DFT results

Calculations on In2TeS [Pmn21] with r2SCAN+rVV10 yield a shear modulus of elasticity of 17.8 GPa and a Young modulus of 44.2 GPa.
With r2SCAN+U, we obtain for RbPdVF6 [F-43m] a V/N of 15.6 Å^3/atom.
With r2SCAN+D4, we obtain for CuCl2 [P21/c] a calculated smallest valence-to-conduction band separation at the same k-point of 0.83 eV.
With r2SCAN meta-GGA, we obtain for orthorhombic perovskite CaCoO3 [Pnma] a V/N of 10.5 Å^3/atom.